DFT results

Rb2TlInO4 (space group P2/m) by MACE-MPA-0 (machine-learned potential) → softest optical mode frequency at q = 0 (negative if unstable) 65.97 cm-1
LiIrO2 (space group P-3m1) by LDA → softest optical mode frequency at q = 0 (negative if unstable) -194.1 cm-1, mean high-frequency relative permittivity 6.390, direction-averaged n(0) 2.528, linear birefringence (e-ray index minus o-ray index) -0.654